DFT results

Crystal & Space group & System & Method & Remark & Result \\
\hline
ordered Mg$_{0.5}$Zn$_{0.5}$S$_{0.625}$Se$_{0.375}$ & P3m1, no. 156 & substitutional In impurity at the Zn site (site 4 of 4), on 1 of 12 sublattice sites & DFT (r2SCAN) & - & unit-cell parameter a 4.009 Å; cell length c 26.15 Å; mean dopant-site bond length (CN = 4) 2.641 Å; volume change per atom 1.937 % \\
GePdSe & Pca2$_1$, no. 29 & - & PET-OMat-S (machine-learned potential) & - & E$_{form}$ -0.4 eV per atom \\
AgCu$_3$Mo$_2$Pd$_{10}$ & Amm2, no. 38 & - & EAM (force field) & - & V/N 15 Å^3/atom \\
PtPdSi & P4/nmm & neutral Pd vacancy, 24-atom cell, from the pure elements & DFT (PBEsol) & - & formation enthalpy 1.6 eV \\
AgCu$_3$Ti$_2$ & P3m1, no. 156 & (11$\bar{2}$0) facet, 5.4 Å thick film & vdW-DF2 & - & work function Φ 4.0 eV \\
ordered Cd$_{0.5}$Hg$_{0.125}$Zn$_{0.375}$Se & P3m1, no. 156 & substitutional Sb impurity at the Se site (site 4 of 8), on 1 of 24 sublattice sites & r²SCAN+D3(BJ)-ATM & - & ΔE$_{sub}$ 2.6 eV \\
FeGeOS & P2$_1$2$_1$2$_1$, no. 19 & (010) facet, 3.6 Å thick film & DFT (r2SCAN) & doubtful: it includes the strain energy of another functional's geometry & E$_{surf}$ 0.5 J/m² \\
Rh$_3$Ta$_2$ & Fdd2, no. 43 & neutral vacancy on the Rh sublattice (site 1 of 2), supercell size: 30 atoms, chemical potential limit: Rh-rich & hybrid DFT (HSE06) & doubtful: it includes the strain energy of another functional's geometry & formation enthalpy 2.7 eV \\
Ta & Im-3m & - & r²SCAN+SOC & - & near-Fermi-level density of states (DOS, window half-width ≈ 0.4 eV) 1.297 states/eV per atom \\
ordered ZnSiP$_{0.5}$As$_{1.5}$ & C2, no. 5 & substitutional S impurity at the P site, on 1 of 4 sublattice sites & PBEsol+D3 & doubtful: it includes the strain energy of another functional's geometry & ΔE$_{sub}$ 0.4 eV \\
Co$_2$Ni$_2$Pd & I4/mmm, no. 139 & (001) facet, 8.8 Å thick film & DFT (PBEsol) & - & near-Fermi-level density of states (DOS, window half-width ≈ 0.2 eV) 1.264 states/eV per atom; spin polarization ratio near the Fermi energy -74.74 %; largest on-site spin moment 1.795 μB \\
Pt2S3Se & P21/m & sheet, 1 layer & r²SCAN+D3(BJ) & - & cleavage energy E$_{cl}$ 0.4 J/m² \\
V3Al & Pm-3n & Mo substituting for Al, 1 in 8 & DFT (r2SCAN) & - & near-Fermi-level density of states (DOS, window half-width ≈ 0.4 eV) 1.204 states/eV per atom; spin polarization ratio near the Fermi energy -7.46 %; cell spin magnetic moment 8.522 μB; largest on-site spin moment 0.302 μB \\
NbRh & Pmma, no. 51 & substitutional Pt impurity at the Rh site (site 2 of 2), on 1 of 12 sublattice sites & DFT (r2SCAN) & doubtful: the cell, or its vacuum, may be too small for this result & mean dopant-site bond length (CN = 12) 2.818 Å \\
Zr3MoRh2 & P-3m1 & Pd substituting for Rh (site 1 of 3), 1 in 12 & DFT (r2SCAN) & - & near-Fermi-level density of states (DOS, window half-width ≈ 0.4 eV) 0.554 states/eV per atom \\
MgLaPdSi2 & I-4m2 & - & r²SCAN+D3(BJ)-ATM+SOC & - & calculated energy gap 0.0 eV \\